Simulation summary

Crystal  Symmetry  Case  Method  Remark  Soft-phonon-limited theoretical strength (true stress) [GPa]  Critical engineering shear strain γc for the first lattice instability [%]
PtAl2 (platinum dialuminide)  Fm-3m, #225  fluorite-type structure, under a constant hydrostatic pressure of 4 GPa, in shear on (001) along [110], other stresses relaxed, stress and strain counted from the hydrostatic state  r²SCAN  not checked against measurements; approximate; only a few wavevectors were tested  4.56  9.5